Relaxed structures from a DFT study of interstitial O near the interface of amorphous HfO2 on monolayer WS2

They can include metastable forms and reference structures, such as a clean host or a free molecule. Learned potentials proposed many of the starting structures, and made any amorphous part.

A periodic cell (H8Hf46O97S32W16, charge +2), relaxed in r2SCAN+rVV10:
199
Lattice="12.6808 0 0 0 10.9819 0 0 0 19.6542" pbc="T T T"
S 1.405 1.511 1.519
S 4.554 1.519 1.526
S 7.714 1.517 1.486
S 10.917 1.514 1.5
S 9.322 4.238 1.501
S 12.507 4.239 1.506
S 2.98 4.254 1.548
S 6.133 4.255 1.512
S 1.41 6.987 1.503
S 4.548 7.009 1.542
S 7.718 6.992 1.487
S 10.913 6.979 1.466
S 2.998 9.758 1.504
S 6.138 9.759 1.525
S 9.326 9.761 1.477
S 12.517 9.752 1.461
W 9.309 0.6 3.029
W 9.314 6.084 3.034
W 1.404 8.825 3.045
W 7.734 8.829 3.039
W 10.929 8.823 3.008
W 2.976 0.597 3.088
W 6.146 0.602 3.075
W 12.493 0.58 3.058
W 1.395 3.331 3.095
W 4.565 3.342 3.095
W 7.728 3.343 3.053
W 10.909 3.34 3.064
W 2.977 6.086 3.097
W 6.147 6.087 3.071
W 12.492 6.079 3.052
W 4.563 8.835 3.087
S 9.344 9.728 4.549
S 1.376 1.496 4.639
S 4.567 1.509 4.65
S 7.741 1.516 4.616
S 10.877 1.49 4.597
S 6.165 4.263 4.634
S 9.317 4.264 4.613
S 12.48 4.262 4.63
S 1.382 7.007 4.628
S 4.577 7.001 4.646
S 7.747 7.009 4.607
S 10.895 7.003 4.575
S 2.967 9.736 4.619
S 6.172 9.747 4.633
S 12.5 9.719 4.578
S 2.982 4.255 4.66
H 8.938 10.049 6.735
O 11.924 2.472 7.198
H 8.946 3.437 7.18
O 1.755 9.179 7.197
O 11.594 10.554 7.152
H 11.042 7.305 7.257
O 8.926 10.792 7.348
O 2.521 2.454 7.352
H 6.248 5.45 7.412
O 11.986 7.445 7.409
Hf 10.529 1.16 7.542
O 6.765 6.271 7.506
O 1.479 4.838 7.643
O 3.65 6.475 7.668
O 5.338 3.86 7.799
O 1.598 10.45 7.841
O 8.863 2.785 7.897
O 4.062 9.917 8.096
O 5.207 1.141 8.243
Hf 0.772 2.961 8.299
Hf 3.518 4.526 8.274
Hf 12.5 9.301 8.334
O 11.087 4.891 8.427
O 7.491 8.933 8.535
Hf 3.176 0.944 8.558
Hf 3.249 8.109 8.612
Hf 6.644 2.628 8.686
Hf 0.102 5.896 8.67
Hf 5.9 10.187 8.873
O 1.256 7.623 9.092
O 7.454 0.64 9.303
O 1.014 1.317 9.347
Hf 7.19 6.954 9.272
O 10.408 0.7 9.438
O 9.145 6.42 9.43
O 10.662 8.83 9.39
Hf 9.021 10.019 9.446
O 5.252 7.98 9.525
O 7.482 4.439 9.581
O 3.188 2.968 9.698
Hf 9.622 4.388 9.692
O 0.637 4.251 9.943
O 3.619 5.442 10.173
O 0.364 9.817 10.242
O 3.083 0.253 10.449
O 5.963 2.539 10.536
O 11.145 3.156 10.623
O 12.243 6.573 10.566
O 3.039 8.27 10.749
O 5.685 10.563 10.787
O 8.433 8.5 10.881
O 8.553 2.649 11.001
Hf 10.215 7.336 10.987
O 6.457 6.189 11.115
Hf 1.096 0.561 11.199
Hf 0.853 8.115 11.206
Hf 4.556 6.899 11.288
O 8.851 10.897 11.346
Hf 7.072 1.032 11.439
Hf 10.287 1.543 11.354
O 10.266 5.327 11.408
Hf 2.978 3.89 11.519
Hf 6.838 4.144 11.599
Hf 12.228 4.649 11.715
Hf 3.957 10.136 11.906
O 1.521 5.264 12.07
O 11.991 0.726 12.246
O 1.745 2.271 12.154
O 11.604 8.338 12.159
O 4.898 4.208 12.334
O 1.911 10.108 12.43
O 5.192 8.546 12.472
Hf 8.237 9.257 12.798
O 9.279 7.356 13.017
O 1.48 7.799 13.046
O 4.436 0.554 13.135
O 6.846 2.388 13.059
O 8.197 4.642 13.069
O 3.743 6.498 13.149
O 7.058 10.815 13.165
O 9.769 1.663 13.325
O 12.263 3.523 13.428
O 12.147 6.105 13.646
O 9.903 9.806 13.599
O 2.829 3.926 13.749
Hf 1.805 6.011 14.015
Hf 11.046 7.908 14.101
Hf 11.144 0.331 14.188
Hf 1.317 2.549 14.192
O 6.019 5.919 14.224
Hf 8.519 2.979 14.331
Hf 5.015 7.706 14.329
Hf 8.048 6.252 14.429
O 7.176 8.283 14.414
Hf 1.574 9.388 14.401
Hf 5.87 0.844 14.468
Hf 4.662 4.412 14.506
O 12.225 9.553 14.604
O 1.696 0.485 14.68
O 3.546 9.067 14.824
O 4.803 2.455 15.203
Hf 11.552 4.735 15.191
O 9.978 6.125 15.174
O 0.937 4.515 15.347
O 12.432 1.709 15.406
O 1.367 7.485 15.396
O 10.167 3.228 15.511
O 3.441 5.779 15.503
O 7.506 1.737 15.567
O 7.784 4.493 15.551
O 5.701 10.271 15.707
O 10.159 0.512 15.874
O 9.919 8.671 15.926
O 2.259 2.536 16.156
O 11.982 6.524 16.409
O 5.23 7.768 16.368
O 7.837 6.901 16.514
Hf 7.067 8.861 16.604
Hf 1.267 0.668 16.745
O 5.281 4.468 16.664
O 1.639 9.621 16.662
Hf 3.883 9.46 16.853
Hf 11.211 2.054 17.088
Hf 10.168 7.064 17.139
Hf 4.225 2.397 17.153
O 11.821 4.057 17.195
O 8.067 10.477 17.229
O 3.334 0.478 17.343
Hf 1.219 3.938 17.323
Hf 0.824 7.683 17.266
Hf 7.184 5.043 17.367
Hf 10.25 10.135 17.407
O 12.059 0.079 17.466
Hf 7.741 1.517 17.534
Hf 3.795 5.941 17.474
O 3.065 7.869 17.836
O 1.619 5.877 17.888
O 5.803 1.52 17.991
O 11.614 8.404 17.985
O 0.537 2.172 18.062
O 3.242 3.946 18.104
O 7.812 3.407 18.19
O 5.638 9.38 18.177
O 9.733 1.242 18.263
O 9.164 5.627 18.281
O 8.972 8.459 18.315
H 5.833 10.266 18.524
H 9.543 4.797 18.596
O 5.659 6.115 18.56
H 5.808 7.011 18.889
H 8.847 8.203 19.233

A periodic cell (H8Hf46O97S32W16, charge -2), relaxed in r2SCAN+rVV10:
199
Lattice="12.6808 0 0 0 10.9819 0 0 0 19.6542" pbc="T T T"
S 1.346 1.533 1.527
S 4.494 1.536 1.532
S 7.663 1.531 1.501
S 10.865 1.538 1.529
S 9.274 4.247 1.519
S 6.079 4.263 1.522
S 12.449 4.256 1.529
S 1.353 7.008 1.521
S 4.487 7.027 1.545
S 7.663 7 1.487
S 10.862 6.989 1.476
S 2.934 9.776 1.52
S 6.075 9.777 1.518
S 9.272 9.79 1.484
S 12.464 9.772 1.478
S 2.919 4.27 1.561
W 9.261 6.099 3.048
W 7.671 8.841 3.035
W 10.871 8.835 3.016
W 2.915 0.617 3.1
W 6.09 0.613 3.085
W 9.256 0.619 3.059
W 12.445 0.6 3.077
W 1.337 3.347 3.118
W 4.51 3.356 3.108
W 7.674 3.355 3.075
W 10.858 3.36 3.101
W 2.927 6.104 3.113
W 6.09 6.103 3.079
W 12.441 6.096 3.076
W 1.346 8.845 3.069
W 4.512 8.855 3.097
S 9.275 9.727 4.548
S 7.677 1.524 4.643
S 10.833 1.503 4.645
S 9.256 4.287 4.639
S 7.686 7.029 4.618
S 10.835 7.023 4.6
S 12.432 9.733 4.608
S 6.116 9.757 4.646
S 1.316 1.509 4.663
S 4.51 1.52 4.667
S 2.931 4.27 4.687
S 6.105 4.283 4.651
S 12.433 4.284 4.672
S 1.335 7.023 4.656
S 4.524 7.027 4.667
S 2.919 9.761 4.655
H 8.967 10.04 6.654
O 2.382 1.79 7.205
H 8.899 3.443 7.167
H 11.156 7.18 7.261
O 9.208 10.704 7.303
O 12.213 2.445 7.395
H 6.301 5.34 7.427
O 12.098 7.28 7.447
O 12.003 10.594 7.404
O 6.743 6.205 7.504
O 4.505 9.456 7.521
Hf 10.811 1.141 7.551
O 3.625 6.481 7.59
O 5.325 3.752 7.759
O 1.572 4.464 7.753
O 1.957 9.528 7.84
O 8.855 2.809 7.9
Hf 3.235 0.224 8.019
O 5.235 0.963 8.094
Hf 3.579 4.606 8.252
Hf 0.025 9.085 8.421
O 11.066 4.785 8.463
O 7.5 8.885 8.473
Hf 0.157 5.607 8.64
Hf 1.097 2.481 8.671
Hf 6.613 2.495 8.654
Hf 3.366 8.097 8.662
Hf 5.896 10.116 8.914
O 1.367 7.333 9.07
O 7.457 0.593 9.235
O 10.171 0.776 9.349
Hf 7.194 6.938 9.253
O 9.145 6.386 9.363
O 10.699 8.843 9.365
Hf 9.024 10.022 9.362
O 2.059 0.816 9.531
O 3.024 3.14 9.61
O 7.415 4.4 9.57
O 5.293 7.833 9.634
Hf 9.555 4.361 9.701
O 3.959 10.232 9.788
O 12.439 1.478 10.026
O 3.633 5.493 10.114
O 0.728 4.156 10.177
O 0.518 9.565 10.329
O 12.168 6.497 10.427
O 5.962 2.445 10.523
O 11.006 3.354 10.811
O 8.434 8.477 10.808
O 8.594 2.607 10.923
Hf 10.201 7.385 10.895
O 3.072 8.048 10.886
O 6.187 10.306 10.97
Hf 1.031 0.459 11.206
Hf 10.563 1.5 11.203
O 6.582 6.169 11.165
Hf 0.969 7.777 11.182
O 8.98 10.862 11.32
Hf 7.239 1.04 11.441
Hf 2.676 3.993 11.365
Hf 4.633 6.7 11.385
O 10.168 5.447 11.458
Hf 6.81 4.107 11.553
Hf 4.185 9.963 11.737
Hf 12.096 4.769 11.775
O 1.453 5.606 12.003
O 1.777 2.224 12.142
O 11.622 8.222 12.131
O 4.827 4.411 12.22
O 12.034 0.597 12.411
O 2.234 10.239 12.411
O 5.283 8.439 12.506
Hf 8.171 9.282 12.695
O 4.665 0.515 12.892
O 6.836 2.459 13.028
O 8.174 4.661 13.049
O 9.216 7.416 13.01
O 1.458 7.918 13.088
O 9.823 1.721 13.24
O 3.723 6.526 13.284
O 7.302 10.96 13.306
O 12.292 3.587 13.434
O 2.701 4.05 13.639
O 9.874 9.784 13.566
O 12.148 6.143 13.693
Hf 1.75 6.097 14.05
Hf 11.013 7.979 14.034
Hf 1.297 2.571 14.147
Hf 11.036 0.33 14.188
Hf 8.549 2.999 14.252
O 6.005 5.946 14.253
Hf 1.608 9.494 14.345
Hf 5.866 0.89 14.383
Hf 4.57 4.497 14.398
Hf 8.047 6.284 14.391
Hf 5.022 7.749 14.388
O 7.161 8.322 14.427
O 12.232 9.587 14.584
O 1.748 0.551 14.672
O 3.53 9.075 14.877
O 4.741 2.519 15.068
Hf 11.54 4.796 15.241
O 9.989 6.219 15.163
O 12.429 1.714 15.391
O 0.912 4.585 15.376
O 1.345 7.554 15.424
O 7.492 1.823 15.526
O 10.184 3.269 15.492
O 7.859 4.538 15.53
O 3.376 5.756 15.555
O 5.687 10.297 15.645
O 10.096 0.58 15.907
O 9.877 8.766 15.958
O 2.254 2.609 16.115
O 5.236 7.795 16.419
O 11.972 6.528 16.504
O 7.837 6.953 16.507
O 5.288 4.481 16.615
Hf 7.071 8.919 16.573
Hf 1.264 0.724 16.724
O 1.633 9.687 16.678
Hf 3.875 9.521 16.866
Hf 11.209 2.09 17.076
Hf 4.24 2.484 17.061
Hf 10.151 7.142 17.135
O 11.819 4.076 17.221
O 3.341 0.548 17.296
Hf 1.228 3.989 17.32
Hf 7.191 5.071 17.316
Hf 0.819 7.739 17.284
O 8.039 10.531 17.265
Hf 10.228 10.197 17.441
O 12.044 0.133 17.462
Hf 7.75 1.581 17.476
Hf 3.794 5.983 17.488
O 3.052 7.92 17.841
O 5.802 1.587 17.896
O 1.627 5.923 17.916
O 0.565 2.21 18.045
O 11.604 8.484 17.979
O 3.253 3.984 18.083
O 5.632 9.477 18.149
O 7.808 3.453 18.175
O 9.167 5.669 18.248
O 9.729 1.313 18.269
O 8.966 8.506 18.342
H 5.839 10.364 18.484
H 9.549 4.86 18.607
O 5.666 6.096 18.551
H 5.836 6.955 18.959
H 8.826 8.264 19.262

A periodic cell (H8Hf46O97S32W16, charge -2), relaxed in r2SCAN+rVV10:
199
Lattice="12.6808 0 0 0 10.9819 0 0 0 19.6542" pbc="T T T"
S 12.565 9.906 1.438
S 1.458 1.68 1.488
S 4.605 1.682 1.516
S 7.761 1.674 1.49
S 10.96 1.683 1.482
S 3.035 4.422 1.541
S 6.189 4.407 1.523
S 9.37 4.387 1.512
S 12.548 4.4 1.499
S 1.459 7.147 1.497
S 7.759 7.139 1.49
S 10.954 7.125 1.457
S 4.598 7.175 1.542
S 3.046 9.916 1.499
S 6.183 9.92 1.514
S 9.365 9.925 1.46
W 12.542 0.748 3.026
W 9.367 0.761 3.031
W 9.363 6.238 3.042
W 12.541 6.238 3.049
W 1.448 8.989 3.037
W 7.777 8.985 3.034
W 10.97 8.979 2.987
W 3.019 0.763 3.072
W 6.193 0.757 3.076
W 1.441 3.494 3.082
W 4.615 3.499 3.095
W 7.779 3.494 3.071
W 10.963 3.492 3.074
W 6.191 6.245 3.082
W 3.03 6.25 3.099
W 4.615 9.001 3.089
S 9.389 9.882 4.54
S 10.949 1.638 4.612
S 1.409 1.654 4.616
S 7.792 1.659 4.631
S 6.206 4.419 4.648
S 9.371 4.418 4.63
S 12.537 4.422 4.641
S 1.429 7.171 4.632
S 7.792 7.169 4.619
S 10.943 7.172 4.576
S 3.011 9.913 4.633
S 6.219 9.903 4.639
S 12.534 9.887 4.561
S 4.606 1.662 4.651
S 3.028 4.411 4.664
S 4.62 7.173 4.663
H 9.46 10.161 6.704
O 2.494 1.644 7.133
O 12.385 2.438 7.241
H 8.882 3.278 7.2
H 11.158 7.032 7.249
O 12.151 10.4 7.341
H 6.387 5.277 7.413
O 12.1 7.133 7.439
O 9.461 10.779 7.441
O 6.792 6.154 7.527
O 3.691 6.455 7.536
O 4.551 9.353 7.507
O 5.371 3.693 7.729
O 1.671 4.427 7.707
Hf 11.239 1.022 7.923
O 1.996 9.406 7.875
Hf 3.288 0.081 8.011
O 5.253 0.866 8.098
O 8.746 2.841 8.053
Hf 3.663 4.613 8.229
O 11.064 4.67 8.438
Hf 0.054 8.908 8.423
Hf 1.289 2.429 8.52
O 7.549 8.819 8.492
Hf 0.171 5.471 8.612
Hf 6.592 2.421 8.674
Hf 3.391 8.008 8.687
Hf 5.931 10.005 8.903
O 1.386 7.202 9.066
O 7.433 0.523 9.286
Hf 7.216 6.853 9.294
O 9.181 6.307 9.357
O 10.719 8.766 9.384
Hf 9.043 9.983 9.41
O 12.537 1.242 9.526
O 10.135 0.717 9.569
O 2.234 0.797 9.587
O 3.098 3.127 9.567
O 7.384 4.404 9.639
O 5.322 7.729 9.647
Hf 9.537 4.284 9.654
O 3.976 10.06 9.755
O 0.747 4.056 10.13
O 3.633 5.48 10.096
O 0.537 9.468 10.319
O 12.158 6.387 10.393
O 5.911 2.409 10.537
O 11.033 3.18 10.723
O 8.466 8.405 10.837
Hf 10.212 7.289 10.899
O 3.061 7.976 10.908
O 6.136 10.177 10.967
Hf 0.973 0.406 11.094
O 8.481 2.588 11.06
Hf 0.961 7.661 11.179
Hf 2.67 3.925 11.328
O 6.601 6.138 11.253
Hf 10.257 1.506 11.382
Hf 4.639 6.627 11.413
O 8.815 10.811 11.402
Hf 7.029 0.933 11.501
O 10.176 5.315 11.454
Hf 6.809 4.058 11.594
Hf 12.085 4.633 11.721
Hf 4.124 9.891 11.717
O 1.427 5.524 11.985
O 1.672 2.19 12.074
O 11.632 8.116 12.13
O 4.795 4.373 12.208
O 11.94 0.63 12.292
O 2.172 10.252 12.355
O 5.218 8.388 12.524
Hf 8.167 9.217 12.725
O 4.726 0.496 12.792
O 9.207 7.337 13.038
O 6.762 2.403 13.1
O 8.157 4.596 13.105
O 1.471 7.863 13.069
O 3.696 6.446 13.306
O 9.719 1.624 13.372
O 12.225 3.512 13.421
O 7.237 10.861 13.372
O 9.892 9.714 13.543
O 2.676 3.961 13.611
O 12.137 6.074 13.697
Hf 1.714 6.027 14.043
Hf 10.998 7.888 14.042
Hf 1.259 2.513 14.118
Hf 11.068 0.254 14.183
Hf 8.462 2.944 14.334
O 5.97 5.873 14.27
Hf 1.594 9.44 14.319
Hf 5.811 0.825 14.415
Hf 4.532 4.426 14.4
Hf 8.014 6.226 14.421
Hf 4.99 7.682 14.395
O 7.123 8.251 14.446
O 1.716 0.501 14.643
O 12.229 9.523 14.555
O 3.51 9.039 14.857
O 4.681 2.449 15.085
Hf 11.501 4.721 15.227
O 9.955 6.137 15.18
O 0.874 4.499 15.349
O 12.397 1.653 15.371
O 1.331 7.495 15.403
O 10.135 3.202 15.518
O 7.411 1.749 15.592
O 7.808 4.487 15.579
O 3.319 5.65 15.563
O 5.628 10.236 15.682
O 10.098 0.481 15.88
O 9.885 8.684 15.943
O 2.216 2.544 16.108
O 5.178 7.725 16.421
O 11.954 6.47 16.476
O 7.799 6.902 16.535
O 5.248 4.413 16.64
Hf 7.017 8.855 16.595
O 1.606 9.63 16.646
Hf 1.234 0.668 16.711
Hf 3.83 9.46 16.868
Hf 11.17 2.023 17.066
Hf 4.195 2.425 17.082
Hf 10.139 7.075 17.142
O 11.785 4.016 17.207
O 3.298 0.485 17.299
Hf 1.188 3.924 17.306
Hf 0.796 7.679 17.269
O 8.006 10.46 17.255
O 12.023 0.067 17.448
Hf 7.148 5.02 17.362
Hf 10.209 10.129 17.429
Hf 7.684 1.507 17.538
Hf 3.746 5.912 17.491
O 3.003 7.856 17.836
O 5.739 1.524 17.949
O 1.586 5.858 17.902
O 0.521 2.147 18.028
O 11.599 8.418 17.969
O 3.199 3.914 18.094
O 9.696 1.237 18.246
O 7.767 3.391 18.2
O 5.585 9.379 18.173
O 9.137 5.61 18.25
O 8.977 8.458 18.35
H 9.521 4.81 18.628
O 5.608 6.047 18.563
H 5.787 10.247 18.555
H 5.758 6.902 18.987
H 8.854 8.221 19.274

A periodic cell (H8Hf46O97S32W16), relaxed in r2SCAN+rVV10:
199
Lattice="12.6808 0 0 0 10.9819 0 0 0 19.6542" pbc="T T T"
S 1.376 1.375 1.519
S 4.522 1.38 1.523
S 7.689 1.376 1.486
S 10.892 1.38 1.512
S 2.948 4.116 1.545
S 6.104 4.118 1.503
S 9.303 4.104 1.494
S 12.482 4.108 1.507
S 10.889 6.848 1.466
S 1.382 6.862 1.506
S 4.513 6.88 1.539
S 7.693 6.862 1.481
S 2.966 9.624 1.514
S 6.109 9.621 1.525
S 9.3 9.631 1.491
S 12.491 9.618 1.472
W 9.283 0.469 3.049
W 7.704 3.208 3.05
W 9.289 5.95 3.033
W 7.703 8.691 3.047
W 10.901 8.687 3.019
W 12.47 0.446 3.067
W 2.948 0.462 3.095
W 6.117 0.465 3.078
W 1.367 3.197 3.101
W 4.539 3.205 3.093
W 10.886 3.212 3.073
W 12.47 5.948 3.057
W 2.951 5.951 3.097
W 6.12 5.953 3.065
W 1.376 8.693 3.06
W 4.537 8.703 3.094
S 1.343 1.355 4.646
S 7.705 1.385 4.626
S 10.857 1.364 4.623
S 6.138 4.129 4.632
S 9.286 4.133 4.616
S 12.458 4.136 4.643
S 1.361 6.87 4.641
S 7.717 6.868 4.612
S 10.864 6.865 4.586
S 6.14 9.611 4.646
S 9.309 9.586 4.563
S 12.467 9.585 4.601
S 4.539 1.374 4.658
S 2.961 4.121 4.668
S 4.551 6.866 4.65
S 2.944 9.605 4.652
H 8.948 10.042 6.675
H 11.192 7.417 7.032
H 8.949 3.382 7.148
O 2.491 2.004 7.203
O 12.049 2.49 7.338
O 11.829 10.589 7.281
O 9.086 10.726 7.34
O 12.086 7.48 7.39
Hf 10.662 1.149 7.518
H 6.278 5.374 7.453
O 1.568 4.736 7.596
O 6.66 6.261 7.582
O 3.598 6.624 7.606
O 5.306 3.85 7.774
O 8.886 2.767 7.899
O 4.248 9.742 7.857
O 1.836 9.725 8.016
Hf 3.583 4.731 8.244
Hf 3.056 0.48 8.338
O 5.122 1.052 8.278
Hf 1.046 2.822 8.3
O 10.98 4.88 8.366
Hf 0.051 5.765 8.541
O 7.498 8.936 8.48
Hf 12.58 9.255 8.471
Hf 6.541 2.541 8.666
Hf 3.198 8.173 8.686
Hf 5.919 10.171 8.887
O 1.249 7.42 9.108
O 7.452 0.634 9.259
O 1.177 1.143 9.318
Hf 7.16 7.019 9.282
O 10.325 0.729 9.407
O 10.584 8.688 9.366
Hf 9.047 9.999 9.392
O 9.048 6.322 9.457
O 3.022 3.211 9.567
O 7.428 4.32 9.581
Hf 9.549 4.295 9.635
O 5.244 8.052 9.617
O 0.641 4.211 9.931
O 3.636 5.596 10.127
O 3.182 0.134 10.345
O 12.169 10.431 10.257
O 12.089 6.417 10.416
O 5.923 2.491 10.546
O 0.659 9.555 10.476
O 11.136 3.09 10.576
O 2.993 8.234 10.83
O 5.79 10.519 10.826
Hf 10.153 7.271 10.941
O 8.382 8.477 10.853
O 8.582 2.599 11.02
O 6.47 6.186 11.101
Hf 1.147 0.565 11.237
Hf 4.595 6.93 11.345
Hf 0.89 7.603 11.269
O 8.856 10.866 11.314
Hf 7.089 1.034 11.444
Hf 10.313 1.476 11.35
Hf 2.865 4.03 11.389
O 10.208 5.233 11.411
Hf 6.794 4.129 11.57
Hf 12.141 4.577 11.606
O 1.447 5.56 11.943
Hf 4.003 10.162 11.895
O 1.764 2.35 12.084
O 11.652 8.17 12.091
O 4.814 4.289 12.244
O 12.101 0.906 12.394
O 5.218 8.572 12.508
O 2.081 10.34 12.575
Hf 8.249 9.28 12.764
O 4.563 0.626 13.05
O 6.836 2.438 13.043
O 8.154 4.678 13.042
O 9.267 7.377 12.991
O 1.512 7.933 13.094
O 3.729 6.548 13.196
O 7.154 10.876 13.221
O 9.76 1.662 13.315
O 12.295 3.634 13.404
O 9.97 9.821 13.494
O 2.716 4.076 13.665
O 12.214 6.205 13.739
Hf 1.759 6.101 14.059
Hf 11.046 7.955 14.057
Hf 11.163 0.371 14.202
Hf 1.295 2.611 14.167
O 6.001 5.954 14.207
Hf 8.529 3.025 14.288
Hf 4.59 4.493 14.437
Hf 8.042 6.285 14.407
Hf 5.02 7.76 14.368
O 7.182 8.314 14.407
Hf 1.601 9.495 14.428
Hf 5.892 0.903 14.464
O 12.238 9.59 14.576
O 1.71 0.578 14.733
O 3.553 9.112 14.871
O 4.763 2.53 15.123
O 9.995 6.209 15.149
Hf 11.553 4.809 15.22
O 12.427 1.791 15.393
O 0.926 4.581 15.373
O 1.37 7.555 15.443
O 10.178 3.291 15.47
O 7.821 4.544 15.529
O 3.411 5.825 15.518
O 7.51 1.818 15.551
O 5.707 10.305 15.684
O 10.149 0.577 15.862
O 9.905 8.747 15.9
O 2.257 2.632 16.138
O 5.243 7.807 16.396
O 11.977 6.556 16.488
O 7.842 6.942 16.488
O 5.282 4.517 16.613
Hf 7.083 8.909 16.608
O 1.637 9.7 16.692
Hf 1.283 0.753 16.767
Hf 3.896 9.533 16.88
Hf 11.207 2.114 17.08
Hf 4.235 2.5 17.103
Hf 10.152 7.142 17.127
O 11.811 4.104 17.202
O 8.063 10.549 17.196
O 3.347 0.56 17.325
Hf 1.22 4.011 17.338
Hf 7.194 5.085 17.341
Hf 0.816 7.753 17.299
O 12.056 0.152 17.439
Hf 10.239 10.206 17.399
Hf 7.742 1.581 17.519
Hf 3.804 6.011 17.482
O 3.068 7.937 17.842
O 5.797 1.602 17.927
O 1.626 5.948 17.9
O 11.573 8.501 17.969
O 0.546 2.241 18.062
O 3.252 4.023 18.084
O 9.732 1.298 18.243
O 7.83 3.461 18.167
O 9.161 5.684 18.247
O 5.654 9.455 18.166
O 8.91 8.52 18.27
O 5.677 6.109 18.539
H 5.853 10.324 18.547
H 9.544 4.895 18.649
H 5.844 6.925 19.026
H 8.774 8.331 19.204
